compound  case  method  remark  result
RhO(CH<sub>2</sub>CHCH<sub>2</sub>)* dissociation to Rh(CH<sub>2</sub>CHCH<sub>2</sub>)* + O* at the (100) surface of rhodium  -  harmonic transition-state theory on r2SCAN+rVV10//rev-vdW-DF2  the same calculation in rev-vdW-DF2 missed its lab check on barriers  log₁₀ of the forward rate constant k<sub>f</sub> (s⁻¹) at 200 °C 10.8; log₁₀ of the forward rate constant k<sub>f</sub> (s⁻¹) at 300 °C 11.3; log₁₀ of the forward rate constant k<sub>f</sub> (s⁻¹) at 400 °C 11.6; log10 of the reverse rate constant in s⁻¹ at 300 °C, per site at unit coverages 10.3
the reaction Al(N(CH3)2)(Me-amd)* → Al(Me-amd)* + N(CH3)2* on Al/Ru-terminated RuAl(110)  Me-amd: N,N'-dimethylacetamidinate  harmonic transition-state theory on RPBE//rev-vdW-DF2  -  log₁₀ of the forward rate constant k<sub>f</sub> (s⁻¹) at 200 °C 4.8; log₁₀ of the forward rate constant k<sub>f</sub> (s⁻¹) at 300 °C 6.3; log₁₀ of the forward rate constant k<sub>f</sub> (s⁻¹) at 400 °C 7.3; log10 of the reverse rate constant in s⁻¹ at 300 °C, per site at unit coverages 7.8
surface reaction CHCCHCCH(ads) + O(ads) → CHCCHCC(ads) + OH(ads) on Ir(100)  -  harmonic transition-state theory on rev-vdW-DF2  this method missed its lab check on barriers  base-10 logarithm of the per-site forward rate constant in s⁻¹ at 200 °C and unit coverages 4.8; base-10 logarithm of the per-site forward rate constant in s⁻¹ at 300 °C and unit coverages 6.3; base-10 logarithm of the per-site forward rate constant in s⁻¹ at 400 °C and unit coverages 7.3; log10 of the reverse rate constant in s⁻¹ at 300 °C, per site at unit coverages 8.3
reaction Ru(acac)2(CO)2* → Ru(CH3C(O)CHC(CH2)O)(acac)(CO)2* + H* on Ru(10-15) precovered with 8.9 H per nm²  1.69 nm² cell, acac: acetylacetonate  harmonic transition-state theory on rev-vdW-DF2  this method missed its lab check on clean surfaces' barriers; may be too fast, as any rise to the separated fragments isn't counted  log₁₀ of the forward rate constant k<sub>f</sub> (s⁻¹) at 200 °C 7.4; log₁₀ of the forward rate constant k<sub>f</sub> (s⁻¹) at 300 °C 8.2; log₁₀ of the forward rate constant k<sub>f</sub> (s⁻¹) at 400 °C 8.7
the reaction MoF2* + H* → MoF* + HF* on Mo/Si-terminated tetragonal MoSi2(110)  -  harmonic transition-state theory on optB88-vdW//rev-vdW-DF2  the same calculation in rev-vdW-DF2 missed its lab check on barriers; the saddle is only one stage's, and another may be higher; DFT didn't follow the whole path  base-10 logarithm of the per-site forward rate constant in s⁻¹ at 200 °C and unit coverages -2.8; base-10 logarithm of the per-site forward rate constant in s⁻¹ at 300 °C and unit coverages 0.1; base-10 logarithm of the per-site forward rate constant in s⁻¹ at 400 °C and unit coverages 2.1; log10 of the reverse rate constant in s⁻¹ at 300 °C, per site at unit coverages 11.3
dissociation of adsorbed ScBr<sub>3</sub> into adsorbed ScBr<sub>2</sub> and Br on CH<sub>3</sub>-precovered Al/Sc-terminated Al<sub>3</sub>Sc(111) (8.6 CH<sub>3</sub>/nm²)  1.16 nm² cell  harmonic transition-state theory on RPBE//rev-vdW-DF2  the layer rearranges into a higher form than its reference, and a lower one may exist; the barrier may be too high, as the path starts above the reactants' lowest state; the saddle has no imaginary mode on a rigid slab; may be too fast, as any rise to the separated fragments isn't counted  log₁₀ of the forward rate constant k<sub>f</sub> (s⁻¹) at 200 °C -17.2; log₁₀ of the forward rate constant k<sub>f</sub> (s⁻¹) at 300 °C -12.1; log₁₀ of the forward rate constant k<sub>f</sub> (s⁻¹) at 400 °C -8.6
acac dissociation from adsorbed Al(C<sub>2</sub>H<sub>5</sub>)<sub>2</sub>(acac) on Al-terminated Ni<sub>2</sub>Al<sub>3</sub>(10-11)  acac: acetylacetonate  harmonic transition-state theory on r2SCAN+rVV10//rev-vdW-DF2  the same calculation in rev-vdW-DF2 missed its lab check on barriers; no saddle was found on the path  log₁₀ of the forward rate constant k<sub>f</sub> (s⁻¹) at 200 °C 1.7; log₁₀ of the forward rate constant k<sub>f</sub> (s⁻¹) at 300 °C 3.9; log₁₀ of the forward rate constant k<sub>f</sub> (s⁻¹) at 400 °C 5.5; log10 of the reverse rate constant in s⁻¹ at 300 °C, per site at unit coverages 6.7; log10 of the reaction probability per gas-surface collision at 300 °C 0.0
reaction Mo((CH3)3CN)2(N(CH3)2)2* → Mo((CH3)3CN)2(CH3NCH2)(N(CH3)2)* + H* on Mo(321) precovered with 1.8 (CH3)3CN per nm²  1.67 nm² cell  harmonic transition-state theory on rev-vdW-DF2  this method missed its lab check on clean surfaces' barriers; it may split as it lands; may be too fast, as any rise to the separated fragments isn't counted  log₁₀ of the forward rate constant k<sub>f</sub> (s⁻¹) at 200 °C 8.2; log₁₀ of the forward rate constant k<sub>f</sub> (s⁻¹) at 300 °C 8.9; log₁₀ of the forward rate constant k<sub>f</sub> (s⁻¹) at 400 °C 9.4
SiH<sub>3</sub>CH<sub>3</sub>(a) → CH<sub>3</sub>(a) + SiH<sub>3</sub>(a) on Si-terminated Mo<sub>3</sub>Si(110) with 3.7 adsorbed PF<sub>3</sub> per nm²  1.35 nm² cell  harmonic transition-state theory on rev-vdW-DF2  this method missed its lab check on clean surfaces' barriers; the layer rearranges into a higher form than its reference, and a lower one may exist  log₁₀ of the forward rate constant k<sub>f</sub> (s⁻¹) at 200 °C 0.7; log₁₀ of the forward rate constant k<sub>f</sub> (s⁻¹) at 300 °C 2.8; log₁₀ of the forward rate constant k<sub>f</sub> (s⁻¹) at 400 °C 4.2; log10 of the reverse rate constant in s⁻¹ at 300 °C, per site at unit coverages 5.1; log10 of the reactive sticking probability at 300 °C, assuming no blocking by the layer -6.7
decomposition of adsorbed Ni(cyclo[C(CHCH<sub>3</sub>)CHCHCHCH]) to an adsorbed nickel atom and adsorbed cyclo[C(CHCH<sub>3</sub>)CHCHCHCH] on the aluminum-terminated (100) surface of NiAl  -  harmonic transition-state theory on RPBE//rev-vdW-DF2  the saddle is mainly another motion than the bond's breaking  log₁₀ of the forward rate constant k<sub>f</sub> (s⁻¹) at 200 °C 6.9; log₁₀ of the forward rate constant k<sub>f</sub> (s⁻¹) at 300 °C 7.9; log₁₀ of the forward rate constant k<sub>f</sub> (s⁻¹) at 400 °C 8.7; log10 of the reverse rate constant in s⁻¹ at 300 °C, per site at unit coverages 6.2
adsorbed AlH(CH<sub>3</sub>)Cl splitting into adsorbed AlHCl and CH<sub>3</sub> on θ-CuAl<sub>2</sub>(101) (Al/Cu-terminated)  -  harmonic transition-state theory on r2SCAN+rVV10//rev-vdW-DF2  the same calculation in rev-vdW-DF2 missed its lab check on barriers  log₁₀ of the forward rate constant k<sub>f</sub> (s⁻¹) at 200 °C 8.8; log₁₀ of the forward rate constant k<sub>f</sub> (s⁻¹) at 300 °C 9.4; log₁₀ of the forward rate constant k<sub>f</sub> (s⁻¹) at 400 °C 9.9; log10 of the reverse rate constant in s⁻¹ at 300 °C, per site at unit coverages 9.1; log10 of the reaction probability per gas-surface collision at 300 °C 0.0
reaction Hf(NH3)Cp2Cl* → Hf(HCl)(NH2)Cp2* on Hf/N-terminated HfN(100)  -  harmonic transition-state theory on r2SCAN+rVV10//rev-vdW-DF2  the same calculation in rev-vdW-DF2 missed its lab check on barriers; only an estimate, as no saddle converged; a reactant or product has no intact minimum  log₁₀ of the forward rate constant k<sub>f</sub> (s⁻¹) at 200 °C -9.3; log₁₀ of the forward rate constant k<sub>f</sub> (s⁻¹) at 300 °C -5.2; log₁₀ of the forward rate constant k<sub>f</sub> (s⁻¹) at 400 °C -2.4
the reaction Pt(CH3)3(Cp)* + O* → Pt(CH3)3* + cyclo[CH(O)CHCHCHCH]* on Pt(111)  -  harmonic transition-state theory on RPBE//rev-vdW-DF2  only an estimate, as no saddle converged  base-10 logarithm of the per-site forward rate constant in s⁻¹ at 200 °C and unit coverages 7.9; base-10 logarithm of the per-site forward rate constant in s⁻¹ at 300 °C and unit coverages 8.9; base-10 logarithm of the per-site forward rate constant in s⁻¹ at 400 °C and unit coverages 9.7; log10 of the reverse rate constant in s⁻¹ at 300 °C, per site at unit coverages -4.9
the reaction Al(N(CH3)2)(MeCp)* → Al(N(CH3)2)* + (MeCp)* on Al-terminated D023-ZrAl3(110)  -  harmonic transition-state theory on RPBE//rev-vdW-DF2  -  log₁₀ of the forward rate constant k<sub>f</sub> (s⁻¹) at 200 °C 6.9; log₁₀ of the forward rate constant k<sub>f</sub> (s⁻¹) at 300 °C 7.9; log₁₀ of the forward rate constant k<sub>f</sub> (s⁻¹) at 400 °C 8.6; log10 of the reverse rate constant in s⁻¹ at 300 °C, per site at unit coverages 10.1
splitting of adsorbed cyclo[CH(SiI<sub>3</sub>)CHCHCHCH] into surface-bound cyclopentadienyl and SiI<sub>3</sub> on the silicon-terminated (210) face of HfSi (lattice constants b < c < a)  -  harmonic transition-state theory on rev-vdW-DF2  this method missed its lab check on barriers; it probably has a faster way to split; further bonds break past the saddle  log₁₀ of the forward rate constant k<sub>f</sub> (s⁻¹) at 200 °C 9.3; log₁₀ of the forward rate constant k<sub>f</sub> (s⁻¹) at 300 °C 10.1; log₁₀ of the forward rate constant k<sub>f</sub> (s⁻¹) at 400 °C 10.6; log10 of the reaction probability per gas-surface collision at 300 °C 0.0